Calculated properties

Formula	Space group	System	Method	Remark	Result
cubic cesium lithium chromate	F-43m	+3% biaxial strain in the (111) plane	PBE	-	energy relative to the unstrained cell 6.859 meV/atom; mean in-plane stress, positive in tension 1.759 GPa
rhombohedral Sn3Ge4Se4Te3	R3m	+1.6% biaxial strain in the (0001) plane	SevenNet-0 (machine-learned potential)	-	energy relative to the unstrained cell 2.923 meV/atom; mean in-plane stress, positive in tension 1.024 GPa
monoclinic TaW3Mo2 intermetallic	Cm	-2% uniaxial strain along [010]	EAM (force field)	-	energy relative to the unstrained cell 6.779 meV/atom; uniaxial stress, positive in tension -6.667 GPa
cubic barium titanium oxide	Pm-3m	-1% uniaxial strain along [001]	rigid-ion Morse (force field)	-	energy relative to the unstrained cell 0.546 meV/atom; uniaxial stress, positive in tension -1.376 GPa
tetragonal NiAu2O4 (nickel gold oxide)	I41/a	-1% biaxial strain in the (001) plane	MACE-MPA-0 (machine-learned potential)	doubtful: it relaxed to a cell whose proportions differ from the given one's by over 8%	energy relative to the unstrained cell 1.973 meV/atom; mean in-plane stress, positive in tension -2.636 GPa
monoclinic ordered NiSi0.75Ge0.25	Pm	-1.5% biaxial strain in the (010) plane	PET-OMat-S (machine-learned potential)	-	energy relative to the unstrained cell 1.267 meV/atom; mean in-plane stress, positive in tension -1.029 GPa
orthorhombic zinc germanium nitride	-	-1.5% uniaxial strain along [010]	CHGNet 0.3.0 (machine-learned potential)	-	energy relative to the unstrained cell 1.063 meV/atom; uniaxial stress, positive in tension -1.984 GPa
SrPt2As2	P4/nmm	+0.75% uniaxial strain along [100]	PBE	-	energy relative to the unstrained cell 0.191 meV/atom; uniaxial stress, positive in tension 0.470 GPa